Simulation summary

TiAlLaBaO6 in P4mm, Na_i / a hydrogen-like model (on r2SCAN's band mass) (remark: a hydrogen-like estimate) / depth of the donor charge transition level from the CBM: 0.00 eV / deepest defect energy level (above the VBM or below the CBM, whichever is closer): 0.00 eV
Cr7Al7TlGeSb8O48 in Cmm2 / r2SCAN+U / computed bandgap: 0.59 eV
Ni8Cu3In4Sn4 in Amm2 / DFT-r2SCAN / theoretical density: 8.85 g cm⁻³ / E_coh per atom: 3.87 eV atom⁻¹ / D(EF): 0.518 per eV per atom
barium magnesium orthosilicate in P6_3 / DFT-r2SCAN / G-modulus: 36 GPa / Young's modulus: 93 GPa
Ca4TiSn3O12 in P-1 / DFT-r2SCAN / theoretical density: 5.21 g cm⁻³ / E_hull (compound itself excluded from the hull): 7 meV per atom / E_coh per atom: 5.57 eV atom⁻¹
BaPb2S3 in Immm, neutral S vacancy, S-rich / r2SCAN+rVV10 / formation energy: 3.07 eV
3C-silicon carbide / the RPA on formation and cohesion (on r2SCAN's orbitals) / E_f (RPA): -0.35 eV atom⁻¹ / cohesive energy E_coh from ACFDT-RPA: 6.14 eV atom⁻¹ [observed: formation enthalpy -66.9 kJ/mol (3C, 300 K), cohesive energy 6.34 eV per atom (β (cubic))]
Ta3S4 in P3m1 / r2SCAN+rVV10 / exfoliation energy per unit area: 25.5 meV/Å^2 / non-dispersion part of the exfoliation energy: 3.6 meV/Å^2
Be3B7N7Te3 in P1 / DFT-r2SCAN / volume: 13.9 Å3/atom
Al59Mo10Ti11 in P2/m, Va_Mo[0] / DFT-r2SCAN / total magnetic moment difference (cell with one vacancy minus perfect cell): -1.31 Bohr magnetons
Ag2Pt in P6_3/mmc / DFT-r2SCAN / K0: 154 GPa
LaNb3O9 in C2/m, (001) surface / DFT-r2SCAN / specific surface energy: 0.97 J m-2